Simulation summary

compound & functional & remark & calculated band gap E_g of the first layer [eV] \\
\hline
junction between GaP1−xSbx (x = 0.375) and Ge1−xSnx (x = 0.03125), (110) orientation, at the in-plane lattice constant of Ge & HSE06 + spin-orbit coupling & the hole barrier from the first layer into the second missed its lab check & 1.361 \\
junction between In0.375Al0.5Ga0.125N and GaN, (10−10) orientation, at the in-plane lattice constant of GaN & HSE06 + spin-orbit coupling & the electron barrier from the first layer into the second missed its lab check & 2.808 \\